Computed values

| Compound | System | Theory | Change in harmonic wavenumber when the defect's carbon-12 atom is replaced by carbon-13 [cm^-1] | ¹²C→¹³C isotope shift of the harmonic frequency for one C atom 1.31 Å from the defect's C [cm^-1] |
|---|---|---|---|---|
| diamond (carbon) | hydrogen in an interstitial position neighboring a carbon self-interstitial (H_i–C_i), charge 0, Cs symmetry, local vibrational mode: the 3rd highest of 7, a bend or wag of H across its bond to C | r2SCAN meta-GGA | -15.0 | -12.7 |